amorphous SiO2 film surface with an areal OH density of 4.1/nm², reaction [C4H7O2]* + Mo(CO)6 → [C4H7O2]Mo(CO)5* + CO at a full inhibitor layer of butanoic acid (bound by nPrCOOH + OH* → C4H7O2* + H2O; 3.4 per nm²), less one molecule per cell,, 1.45 nm² cell
functional: optB88-vdW//r2SCAN+rVV10
remark: not checked against measurements; a higher saddle may lie on the way; an unconfirmed saddle; one patch of a glass that a learned potential made; the slab has a lower form
TS energy relative to separated reactants: 0.33 eV
surface reaction barrier starting from the adsorbed state: 1.21 eV

amorphous Al2O3 film surface with an areal OH density of 7.2/nm², reaction AlMe3 → AlMe2* + Me* (AlMe3 = trimethylaluminium) at a full inhibitor layer of aniline (bound by aniline + OH* → C6H6N* + H2O; 4.5 per nm²), 1.11 nm² cell
functional: HSE06-D3(BJ)//r2SCAN+rVV10
remark: not checked against measurements; from a constrained structure, not a true saddle; one patch of a glass that a learned potential made; the slab has a lower form
TS energy relative to separated reactants: 1.45 eV
surface reaction barrier starting from the adsorbed state: 1.96 eV
ΔETS = ETS(with inhibitor) − ETS(without inhibitor), best site on each surface: 2.78 eV

a-Si3N4 with an areal density of 4.3 per nm² for NH2 and 4.3 per nm² for NH, reaction [C5H7O2]* + MoO2Cl2 → Cl* + [C5H7O2]MoO2Cl at a full inhibitor layer of acetylacetone (enol) (bound by Hacac + NH2* → C5H7O2* + NH3; 3.4 per nm²), less one molecule per cell,, 1.16 nm² cell
functional: rev-vdW-DF2//r2SCAN+rVV10
remark: not checked against measurements; its edge-sharing tetrahedra may be unusually reactive; one patch of a glass that a learned potential made; the slab has a lower form
TS energy relative to separated reactants: 1.72 eV
surface reaction barrier starting from the adsorbed state: 2.55 eV
reaction energy from the separated reactants to the adsorbed products: 0.02 eV
E(separated products) − E(separated reactants): 0.01 eV

bare W(110) surface, reaction MoOF4 → MoOF3* + F* at a full inhibitor layer of acetic acid (bound by AcOH → C2H3O2* + ½ H2; 7.4 per nm²), 1.48 nm² cell
functional: r2SCAN+rVV10
remark: not checked against measurements; an unconfirmed saddle; its electronic state is in doubt; the inhibitors move aside, over an unknown barrier; the top may be a constrained point on the way into the layer
TS energy relative to separated reactants: 0.52 eV
ΔETS = ETS(with inhibitor) − ETS(without inhibitor), best site on each surface: 4.60 eV